| compound | symmetry | measured | method | result |
|---|---|---|---|---|
| lanthanum actinium niobium oxide (LaAcNb₂O₈) | #82 | - | r2SCAN shifted to the HSE06 gap | real part of the refractive index at 589 nm with the electric field perpendicular to c 2.09; refractive index along the c axis at 589 nm 2.03 |
| AlNSCl₃ | #14 | - | r2SCAN+rVV10 shifted to the HSE06 gap | RI at 589 nm (along b) 1.75; 589 nm refractive index for polarization 27° off the c-axis 1.89; n(589 nm) at 55° from the a axis 2.04 |
| boron suboxide | #63 | - | r2SCAN shifted to the HSE06 gap | refractive index at 589 nm for light polarized along a 2.39; RI at 589 nm (along b) 2.49; refractive index along the c axis at 589 nm 2.41 |
| C₂H₆SeSCl₂ | #4 | - | r2SCAN+rVV10 shifted to the HSE06 gap | n(589 nm) at 28° from the a axis 1.84; RI at 589 nm (along b) 2.02; 589 nm refractive index for polarization 20° off the c-axis 2.23 |
| Cs2PoS2 | Cmc21 | - | r2SCAN+rVV10 shifted to the HSE06 gap | refractive index at 589 nm for light polarized along a 3.45; RI at 589 nm (along b) 2.20; refractive index along the c axis at 589 nm 2.93 |
| C₁₀H₁₄CdN₄O₄ | #2 | - | r2SCAN+rVV10 shifted to the HSE06 gap | refractive index for 589 nm light polarised at an angle of 56° to the b-axis 1.52; 589 nm refractive index for polarization 30° off the c-axis 1.75; n(589 nm) at 38° from the a axis 1.78 |
| metavariscite (AlPO₄·2H₂O) | - | refractive index = 1.561 (metavariscite, at 589 nm, middle principal value, small grains) | r2SCAN shifted to the HSE06 gap | refractive index along c* at a wavelength of 589 nm 1.54; RI at 589 nm (along b) 1.56; refractive index at 589 nm for light polarized along a 1.58 |
| barium samarium gold telluride (BaSmAuTe₃) | #63 | - | r2SCAN+rVV10 shifted to the HSE06 gap | refractive index at 589 nm for light polarized along a 3.51; RI at 589 nm (along b) 3.45; refractive index along the c axis at 589 nm 3.58 |
| C₇H₃BrFNO₃ | #4 | - | r2SCAN+rVV10 shifted to the HSE06 gap | n(589 nm) at 42° from the a axis 1.69; RI at 589 nm (along b) 1.91; 589 nm refractive index for polarization 35° off the c-axis 2.13 |
| zirconium tin oxide (ZrSnO₄) | #88 | - | r2SCAN shifted to the HSE06 gap | real part of the refractive index at 589 nm with the electric field perpendicular to c 2.16; refractive index along the c axis at 589 nm 2.08 |
| MnY₂SbO₇ | #74 | - | r2SCAN+U shifted to the HSE06 gap | refractive index at 589 nm for light polarized along a 2.16; RI at 589 nm (along b) 2.02; refractive index along the c axis at 589 nm 2.06 |
| CrDyTeO₆ | #163 | - | r2SCAN+U shifted to the HSE06 gap | real part of the refractive index at 589 nm with the electric field perpendicular to c 2.00; refractive index along the c axis at 589 nm 1.91 |